DFT results

Compound  Space group  Case  Functional  Remark  Result
cubic DyPtPb  F$\bar{4}$3m, cubic  lattice parameters set to DyAuPb values  PBEsol+SOC  -  net magnetic moment 1.61 μB per atom
Nb3CrC2N2  P3m1  -  PET-OMat-S (machine-learned potential)  -  lowest optical phonon at the zone centre (negative if imaginary) 84.23 cm⁻¹
tetragonal W$_{2}$CoNi$_{4}$Cu  P4/mmm, tetragonal  -  SevenNet-0 (machine-learned potential)  -  lowest optical phonon at the zone centre (negative if imaginary) 100.6 cm⁻¹
orthorhombic Au$_{6}$InGe  Pmmm, orthorhombic  -  r2SCAN  -  calculated band gap 0.00 eV
ZrCoNi2Al4  P4/mmm  -  PBEsol  -  formation energy -0.48 eV per atom
C12H14N4O2  P21/c  at 4.5 GPa  HLE16  -  calculated smallest direct gap 3.222 eV
tetragonal NiAgGa$_{4}$  P4/mmm, tetragonal  -3% [001] uniaxial strain  PBEsol  -  volume 16.5 Å³ per atom
hexagonal LuIn$_{2}$  P6/mmm, hexagonal  -  PBEsol  -  formation energy -0.37 eV per atom
Pt4CoRuCu8  P2/m  -  MACE-MPA-0 (machine-learned potential)  without LO-TO splitting  highest zone-center phonon frequency 238 cm⁻¹
tetragonal Fe$_{6}$GaGe  P4/mmm, tetragonal  -  rSCAN  -  formation energy -0.11 eV per atom
AuCu2Al3  P4/mmm  -  SevenNet-0 (machine-learned potential)  -  volume 14.5 Å³ per atom
monoclinic ordered Hf$_{0.5}$Zr$_{0.5}$Se$_{0.5}$S$_{2.5}$  Pm, monoclinic  -  HSE06+D3(BJ)  -  calculated band gap 1.79 eV
tetragonal MgPd$_{6}$Ga  P4/mmm, tetragonal  -  PBEsol  -  bulk modulus 168 GPa
SrAl2ZrO6  R32  -  LDA  -  volume 9.9 Å³ per atom
trigonal BaMgAg$_{2}$P$_{2}$O$_{8}$  P$\bar{3}$, trigonal  -  PBEsol  -  static dielectric constant 14.1
rhombohedral Sc$_{3}$CrHf$_{3}$N$_{8}$  R$\bar{3}$m, rhombohedral  -  PBEsol  -  volume 11.5 Å³ per atom
hexagonal LuNbN$_{2}$  P6$_{3}$/mmc, hexagonal  -  SCAN+rVV10  -  volume 11.5 Å³ per atom
tetragonal MnOsSe$_{2}$  P$\bar{4}$m2, tetragonal  -  MS0  -  calculated band gap 0.00 eV
CaRh2S6  P-31m  -  PBEsol  -  volume 18.5 Å³ per atom
TiBi  P63/mmc  started as P63/mmc  HSE06  doubtful: it includes the strain energy of another functional's geometry  energy relative to the CsCl type structure -150.8 meV/atom
orthorhombic In$_{4}$Co  Ibam, orthorhombic  -  PBEsol  -  bulk modulus 64 GPa
tetragonal Pb$_{2}$MgNSb  P4/mmm, tetragonal  -  vdW-DF-C09  -  density of states within about 0.2 eV of the Fermi level 0.346 states/eV per atom
cubic ordered Ba$_{0.5}$Ca$_{0.5}$Sc$_{2}$O$_{4}$  F$\bar{4}$3m, cubic  -  HSE06  -  calculated smallest direct gap 5.620 eV
trigonal BaSr$_{2}$RuSb$_{2}$O$_{6}$  P3m1, trigonal  +3% biaxial (0001) strain at constant perpendicular cell length  PBEsol  -  density of states within about 0.4 eV of the Fermi level 0.406 states/eV per atom; energy relative to the unstrained cell 18.20 meV/atom; mean in-plane stress, positive in tension 5.938 GPa